DFT results

| compound | symmetry | case | method | remark | E_f [eV] | observed |
|---|---|---|---|---|---|---|
| KNaHgTe2 | I-4m2, #119 | Hg_{Te}^0 center, 25 atoms per supercell, pure elements as reference | HSE | doubtful: it includes the strain energy of another functional's geometry | 1.26 | - |
| Au | R-3m | neutral Au vacancy, 27-atom cell, from the pure elements | HISS | doubtful: it includes the strain energy of another functional's geometry | 0.50 | Au (Fm-3m): vacancy formation energy = 0.94 eV (monovacancy formation enthalpy, quenching) |
| Ti2Mo2S7Te | P3m1 | neutral Te-on-S antisite (site 6 of 7), 36-atom cell, from the pure elements | rVV10 | - | 1.23 | - |
| CsKAgSb | P21/m, #11 | Sb_{i}^0 center, 32 atoms per supercell, pure elements as reference | GGA-PBEsol | - | 1.18 | - |